First-principles data

formula & case & functional & remark & result \\
\hline
hydroxylated monoclinic HfO2(-111), with 2.3 terminal OH and 2.3 bridging OH per nm² & reaction (O)2Hf(C5H5)(NMe2)* + H2O → (O)2Hf(C5H5)(OH)* + HNMe2 (co-reactant's ligand exchange; following O-H* + HfCp(NMe2)3 → O-Hf(C5H5)(NMe2)2* + HNMe2 and then O-H* + O-Hf(C5H5)(NMe2)2* → (O)2Hf(C5H5)(NMe2)* + HNMe2; the grafted Hf is bonded to three O of the surface), 1.31 nm² cell & ωB97M-V//r2SCAN+rVV10 & r2SCAN+rVV10 missed its lab check on barriers; the barrier may be largely the molecule's release from another site & activation energy with respect to the adsorbed reactant 0.91 eV; apparent barrier referenced to separated reactants -0.38 eV; reverse barrier from the adsorbed products 1.43 eV; overall kinetic barrier for reaction and desorption (largest cumulative climb between any state and a later one) 1.35 eV \\
clean TiN(100) versus NH$_2$/NH-terminated amorphous Si$_3$N$_4$ (4.3 and 4.3 nm⁻², respectively) & initial uptake of RuO4 after the inhibitor ethanethiol (100 Pa; a layer with a one-molecule gap in each cell wherever it stays), precursor at 10 Pa & transition-state theory on rev-vdW-DF2//r2SCAN+rVV10 (no better than guessing on published processes) & this method missed its lab check on sticking probabilities; first steps on ideal surfaces, not a film's selectivity; one patch of a glass that a learned potential made; the limits are for a further step that takes 1 s or no time; the slab has a lower form; this approach missed its lab check on selectivity; uptake on TiN(100) is rough & lower limit of lg(r_TiN(100)/r_Si$_3$N$_4$) at 350 °C 7.8; upper-bound log10 uptake-rate ratio TiN(100)/Si$_3$N$_4$ at 350 °C 10.1 \\
gallium dangling bond back-bonded to three nitrogen atoms near the interface of SiO$_2$ on polar Al$_{0.25}$Ga$_{0.75}$N faces & 0.6 Å into the Al0.25Ga0.75N from interface 1, the metal face, (0001), of Al0.25Ga0.75N against SiO2, total charge 0, reaction: Ga• + H2O → Ga-OH + H & r2SCAN + harmonic transition-state theory & one path at one site in one model; the released atom ends up bonded, not free; may include a change elsewhere in the stack; the reactants have a lower arrangement; only H's modes are counted, with one too many at the saddle; no tunnelling; not checked against measurements & forward H/D kinetic isotope effect at 125 °C 4.3; forward H/D kinetic isotope effect at 400 °C 2.0 \\
a-SiO$_2$ with Si-CH$_3$ species at an areal density of 4.1 nm⁻² & etch step (*O)2Si(CH3)2 + HF(g) + HF(g) → (*O)SiF(CH3)2 + *OH + HF(g) (HF breaking the Si-O back bond, with a second HF as the proton's relay), at the Si that starts bonded to O at 1.64, O at 1.65, C at 1.84 and C at 1.85 Å, whose 1.65 Å bond breaks, 1.45 nm² cell & r2SCAN+rVV10 & this method missed its lab check on barriers; may include the release of crowding strain; one patch of a glass that a learned potential made; one site of one small amorphous model & reaction barrier measured from the adsorbed initial state 1.02 eV; ΔE‡ measured from the separated reactants 0.06 eV; reverse barrier from the adsorbed products 1.01 eV; overall barrier height (greatest energy of any state above any preceding one, desorption steps included) 1.02 eV \\
gas-phase reaction CoCp(vtms)(CO) → CoCp(CO) + SiMe3(vinyl) & vtms: vinyltrimethylsilane & a collision-limit estimate on ωB97M-V//PBE0-D3(BJ) & not checked against measurements; unsure, as CCSD(T) disagrees & log10 of an upper bound on the high-pressure rate constant in s⁻¹ at 200 °C 11.2; log10 of an upper bound on the high-pressure rate constant in s⁻¹ at 300 °C 12.9 \\
cubic diamond (carbon) & O$_\text{C}$, neutral, 2 unpaired electrons & r2SCAN + T-matrix & not checked against measurements; leaves out scattering by the defect's spin or reorientation & resonant frequency of phonon–defect scattering 13 THz \\
a 3-layer stack of InSe in AbbA BaaB AbbA stacking & sites lettered from the bottom, anions in capitals & rev-vdW-DF2 with spin-orbit coupling & not checked against measurements & valence band edge vs. the vacuum level above the top surface (at 0.15 of the way along Γ→K) -5.706 eV; layer 1 character of the valence-band maximum (bottom layer = 1) 27 %; layer 2 character of the valence-band maximum (bottom layer = 1) 47 %; layer 3 character of the valence-band maximum (bottom layer = 1) 27 %; zone-center conduction-band minimum (CBM) measured from the upper-surface vacuum level -4.970 eV; proportion of the conduction-band-edge state localised in layer 1 from the bottom 32 % \\
Ru(0001) (clean surface) & reaction [C6H5N]H* + Ti(NMe2)4 → [C6H5N]Ti(NMe2)3* + HNMe2 (Ti(NMe2)4 = tetrakis(dimethylamido)titanium) at a full inhibitor layer of aniline (bound by aniline → C6H6N* + ½ H2; 1.9 per nm²), 1.57 nm² cell, gas at 10 Pa & transition-state theory on optB88-vdW//r2SCAN+rVV10 & not checked against measurements; with estimated vibrations & log10 of the net turnover frequency in s⁻¹ at 150 °C, neglecting competing reactions -0.2; log10 of the net turnover frequency in s⁻¹ at 250 °C, neglecting competing reactions -1.5; log10 of the net turnover frequency in s⁻¹ at 350 °C, neglecting competing reactions -2.3 \\
[Zn(NH$_3$)$_2$(OH)(H$_2$O)$_2$]⁺(aq) & trigonal bipyramidal, singlet & B3LYP-D4/C-PCM with no outer waters & - & O–H distance for the bond involving the most positive hydrogen atom 0.971 Å; zero-point energy 356.4 kJ/mol; CN of Zn 5 \\
amorphous indium zinc oxide with an atomic In:Zn ratio of 1:5 & 11 O atoms (those within 4 Å of the defect) at interstitial H (charge -1; as H on metal; nearest metals Zn at 1.7 Å, Zn at 1.9 Å, In at 2.5 Å, Zn at 2.6 Å and Zn at 2.7 Å) & DFT-r2SCAN & not checked against measurements; a learned potential made the glass; usually not the lowest form at this charge; without the cell's charged background, about 0.2 eV higher per unit of positive charge & site-averaged initial-state O 1s CLBE shift relative to the same sites without the defect 0.04 eV \\
the reaction Ti(NH2)Cl4* → Ti(NH2)Cl3* + Cl* on N/Ti-terminated TiN(100) & - & rev-vdW-DF2 & this method missed its lab check & E$_a$ from the adsorbed reactant 0.71 eV \\
CHCHCHCHC adsorbed on Rh(111) & - & RPBE//rev-vdW-DF2 & the same calculation in rev-vdW-DF2 missed its lab check & formation energy (reference species: CH$_4$(g), H$_2$(g)) 6.16 eV \\
amorphous gallium zinc oxide with an atomic Ga:Zn ratio of 2:1 & O atom (neighbours Ga at 1.84 Å (which has 4 O), Ga at 1.84 Å (3 O), Zn at 2.24 Å (6 O); 3.64 Å from the defect) at an O vacancy (charge +1; the missing O was bonded to 2 Ga and 1 Zn; nearest metals Zn at 1.9 Å, Ga at 2.1 Å, Ga at 2.3 Å, Ga at 3.5 Å and Zn at 3.8 Å) & LAK on r2SCAN geometries & not checked against measurements; a learned potential made the glass; this form is never the stable one in HSE06 & isotropic component of the ¹⁷O hyperfine tensor -29.5 MHz; smallest-magnitude principal component of the oxygen-17 hyperfine interaction -18.1 MHz; principal value of A(¹⁷O) with the second-largest magnitude -18.8 MHz; ¹⁷O hyperfine coupling A$_{zz}$ (largest-magnitude principal value) -51.6 MHz \\
gaseous RuH(NHSi(NH2)3)(chd)(CO)2 & chd: 1,3-cyclohexadiene & ωB97X-D3(BJ) & a species has a lower, rearranged form & dipole moment μ 2.94 D \\
Σ77 (645)[11-2] symmetric tilt grain boundary in fcc Al & - & DFT-r2SCAN & - & radius of the largest empty sphere, measured to the nearest atom center 2.34 Å \\
amorphous indium gallium zinc oxide with an atomic ratio of In:Ga:Zn = 2:1:3 & O atom (bonded to 2 In and 2 Zn; 2.85 Å from the defect) at interstitial H (charge +1; as a hydroxyl; nearest metals In at 2.3 Å, Zn at 2.5 Å, In at 2.6 Å, Zn at 3.0 Å and In at 3.1 Å) & DFT-r2SCAN & such values missed their lab check; a learned potential made the glass & ¹⁷O C_Q -2.39 MHz; electric-field-gradient (EFG) asymmetry η 0.48 \\
gaseous 2,2,2-trifluoroethanol (CF3CH2OH) & F atom (bonded to C; one of 3 alike), isolated molecule & r2SCAN on r2SCAN+rVV10 geometries & - & ground-state QTAIM charge of F -0.67 e; QTAIM charge of F in the presence of the core hole, including the hole's charge 0.08 e; full span of initial-state F 1s XPS shifts within the set of like atoms (highest − lowest) 0.09 eV \\
InGaZnO$_4$ (amorphous) & In atom (bonded to 6 O; 3.68 Å from the defect) at an O vacancy holding two H (charge +2; as one H on metal and a hydroxyl; the missing O was bonded to 2 Ga and 1 Zn; nearest metals Ga at 2.0 Å, Zn at 2.1 Å, Ga at 2.5 Å, Ga at 3.1 Å and In at 3.4 Å) & DFT-r2SCAN & such values missed their lab check, which had only other elements; a learned potential made the glass & quadrupole coupling constant C_Q of ¹¹⁵In 209 MHz; electric-field-gradient (EFG) asymmetry η 0.67 \\
Cu$_2$O(100) with 5.6 bridging OH/nm² (model of native copper oxide) & reaction Hf(NMe2)4 → Hf(NMe2)3* + NMe2* (Hf(NMe2)4 = tetrakis(dimethylamido)hafnium) at a full inhibitor layer of aniline (bound by aniline + OH* → C6H6N* + H2O; 4.2 per nm²), 1.43 nm² cell, gas at 10 Pa & transition-state theory on rev-vdW-DF2//r2SCAN+rVV10 & not checked against measurements; from a constrained structure, not a true saddle; the final products' energy is unknown; with estimated vibrations & log10 of the net turnover frequency in s⁻¹ at 150 °C, neglecting competing reactions -65.2; log10 of the net turnover frequency in s⁻¹ at 250 °C, neglecting competing reactions -53.8; log10 of the net turnover frequency in s⁻¹ at 350 °C, neglecting competing reactions -46.0 \\
substitutional Al on the Si site at the Si-terminated CoSi$_2$(111)/Ru(0001) coincidence interface & one solute atom per 0.86 nm², matched at 7:13 surface cells, rotated by 5.2°, Ru strained by 2% and 2% & RPBE & the same calculation in r2SCAN missed its lab check; an idealized interface, with no sites tried inside the Ru; the conductor would break within itself first & free-surface minus interface segregation energy per solute atom (Rice-Wang, negative = embrittling), with the solute on the Ru fracture surface 1.61 eV \\
gas-phase reaction MoO2Br2 + NH3 → MoO2Br(NH2) + HBr & - & CCSD(T)//PBE0-D3(BJ) & not checked against measurements; the barrier from the reactants' complex may be much higher & one-step enthalpic barrier at 298 K, measured from the isolated reactants 77.8 kJ/mol \\
gas-phase reaction VHCl3 → VCl3 + H & - & a collision-limit estimate on ωB97M(2)//PBE0-D3(BJ) & not checked against measurements & log10 of an upper bound on the high-pressure rate constant in s⁻¹ at 200 °C -4.5; log10 of an upper bound on the high-pressure rate constant in s⁻¹ at 300 °C -0.9; log10 of an upper bound on the high-pressure rate constant in s⁻¹ at 400 °C 1.6 \\
amorphous In-Ga-Zn oxide (In:Ga:Zn = 2:1:1) & In atom (with a share of the trapped electrons; neighbours O at 2.23, 2.23, 2.23 and 2.25 Å; nearest metal Zn at 2.68 Å; 2.15 Å from the defect) at an O vacancy holding one H (charge -1; as H on metal; the missing O was bonded to 2 In and 2 Zn; nearest metals Zn at 1.5 Å, In at 2.1 Å, In at 2.2 Å, Zn at 2.4 Å and In at 3.4 Å) & HSE06 on r2SCAN geometries & such values missed their lab check, which had only other elements; a learned potential made the glass; it may ionize in a larger cell; metals trap two of the electrons, and in HSE06 such forms are almost never as stable as charge +1 & quadrupole coupling constant C_Q of ¹¹⁵In 342 MHz; electric-field-gradient (EFG) asymmetry η 0.74 \\
bcc Mo(110) with 3.6 Cl atoms per nm², deposited at random and annealed & mean of 2 samples, 112 Å² surface cell & PBEsol + Boltzmann transport & the same calculation in r2SCAN missed its lab check & drift-momentum loss fraction 1 − p on electron scattering (specular = 0) 0.531; surface-scattering contribution to the resistivity–thickness product per surface, thick-film limit, averaged over current directions 5.44 μΩ cm nm; thickness-normalized surface resistivity contribution, Δρ·t per surface, thick film, [001] current direction 5.73 μΩ cm nm; thickness-normalized surface resistivity contribution, Δρ·t per surface, thick film, [1$\bar{1}$0] current direction 5.16 μΩ cm nm \\